Simulation summary

r²SCAN run on Ti₅Ru₈Al₃ in P2/m finished: lattice constant a = 6.789 Å, lattice constant b = 3.048 Å, lattice constant c = 10.90 Å
r²SCAN run on In₂AlP₃ in C2, substitutional Pb impurity at the In site (site 2 of 3), site fraction 1/16 finished: lattice constant a = 5.766 Å, lattice constant b = 17.34 Å, lattice constant c = 5.784 Å, mean distance from the doped site to its 4 nearest neighbours = 2.682 Å, change in volume per atom = 1.034 %
r²SCAN run on delta-Pd₂Al₃, substitutional Pb impurity at the Pd site, 8.33% Pb doping finished: lattice constant a = 4.274 Å, lattice constant c = 5.195 Å, mean distance from the doped site to its 11 nearest neighbours = 2.914 Å, change in volume per atom = 3.393 %
r²SCAN run on ScGe in Pnma, substitutional Pb impurity at the Ge site, 12.5% Pb doping finished: lattice constant a = 7.572 Å, lattice constant b = 3.809 Å, lattice constant c = 5.494 Å, mean distance from the doped site to its 9 nearest neighbours = 2.937 Å, change in volume per atom = 4.047 %
r²SCAN run on La₃Ni₃Ge₂ in Cmcm finished: lattice constant a = 4.235 Å, lattice constant b = 10.30 Å, lattice constant c = 16.27 Å, density = 6.905 g/cm³, mean distance to the nearest neighbour = 2.603 Å, shortest distance between two atoms = 2.367 Å
r²SCAN run on chalcopyrite CuBS₂, substitutional Re impurity at the Cu site, 10% Re doping finished: lattice constant a = 5.009 Å, lattice constant c = 9.021 Å, mean distance from the doped site to its 4 nearest neighbours = 2.281 Å, change in volume per atom = 0.619 %
r²SCAN run on LaPt₄CuGa₂ in C2/m finished: lattice constant a = 7.345 Å, lattice constant b = 4.264 Å, lattice constant c = 9.233 Å, density = 13.35 g/cm³, mean distance to the nearest neighbour = 2.625 Å, mean distance from Ga to its 7 nearest neighbours = 2.615 Å
r²SCAN run on cubic PdSe₂, substitutional In impurity at the Pd site, site fraction 1/8 finished: lattice constant a = 6.304 Å, mean distance from the doped site to its 6 nearest neighbours = 2.802 Å, change in volume per atom = 3.311 %
HSE run on Cs₂V₅O₁₃ in I4mm, substitutional S impurity at the O site (site 4 of 4), site fraction 1/26 finished: lattice constant a = 8.001 Å, lattice constant c = 12.59 Å, mean distance from the doped site to its 2 nearest neighbours = 2.228 Å, change in volume per atom = 5.486 %
GGA-PBEsol run on Sr₂Pt₄Al₃Si in C222, substitutional Ni impurity at the Al site (4-fold site), site fraction 1/9 finished: lattice constant a = 5.925 Å, lattice constant b = 6.444 Å, lattice constant c = 9.869 Å, mean distance from the doped site to its 4 nearest neighbours = 2.485 Å, change in volume per atom = -1.017 %
GGA-PBEsol run on Fe₂CoGa in P4/mmm finished: lattice constant a = 3.529 Å, lattice constant c = 3.693 Å
r²SCAN run on BaAlGe in P6₃/mmc finished: lattice constant a = 4.351 Å, lattice constant c = 20.83 Å